First-principles data

1. 4H-SiC (#186), beryllium–arsenic complex (Be$_{\mathrm{Si}}$–As$_{\mathrm{Si}}$), 4H, Q = 0, total spin S = 1/2, one h and one k Si site, approximate C1 site symmetry: r2SCAN on HSE06 geometries net unpaired spin on all arsenic atoms combined 0.00 electrons, net unpaired spin on all beryllium atoms combined 0.05 electrons, net unpaired spin on all carbon atoms combined 0.91 electrons, net unpaired spin on all silicon atoms combined 0.03 electrons
2. zinc-blende GaAs (#216), hydrogen–oxygen complex (H$_{\mathrm{i}}$–O$_{\mathrm{As}}$), charge state +1, total spin 1/2, point group approx. Cs: r2SCAN on HSE06 geometries (remark: this charge is never the stable one) net unpaired spin on all arsenic atoms combined 0.26 electrons, net unpaired spin on all gallium atoms combined 0.46 electrons, net unpaired spin on all hydrogen atoms combined 0.22 electrons, net unpaired spin on all oxygen atoms combined 0.06 electrons
3. C (#227), magnesium–arsenic complex (Mg$_{\mathrm{C}}$–As$_{\mathrm{C}}$), charge state 0, total spin 1/2, approximate point group C3v: HSE06 hybrid DFT net unpaired spin on all arsenic atoms combined 0.25 electrons, net unpaired spin on all carbon atoms combined 0.71 electrons, net unpaired spin on all magnesium atoms combined 0.04 electrons
4. alpha-quartz SiO$_{2}$ (#154), gallium–arsenic complex (Ga$_{\mathrm{Si}}$–As$_{\mathrm{Si}}$), defect charge +1, electron spin 1/2, point symmetry ~C1: r2SCAN on HSE06 geometries (remark: HSE06, which gave the structure, may spread the hole too far) net unpaired spin on all arsenic atoms combined 0.00 electrons, net unpaired spin on all gallium atoms combined -0.01 electrons, net unpaired spin on all oxygen atoms combined 1.03 electrons, net unpaired spin on all silicon atoms combined -0.02 electrons